{"compound": "CuZnP2O7", "space_group": "No. 5", "method": "hybrid DFT (HSE06)", "calculated ε(lowest unoccupied) − ε(highest occupied) [eV]": 3.524, "maximum local spin moment [μ_B]": 0.813}
{"compound": "HgZn3SeTe3", "space_group": "No. 156", "method": "DFT (PBEsol)", "calculated ε(lowest unoccupied) − ε(highest occupied) [eV]": 0.000}